Task: estimate the r²SCAN on r²SCAN+rVV10 geometries result for a freestanding (111)-oriented cubic fluorite CeO₂ (Fm-3m) film 6 cation layers thick (p(1×2), clean surfaces, 1 Zr on Ce sites per 102 Å², dopants in the top cation layer) (remark: not checked against measurements).
Answer: solution energy (taking up monoclinic ZrO2 and giving off fluorite CeO2) 0.732 eV per Zr and change on doping in the vacuum-level step (face near the dopants minus far face) 0.03 eV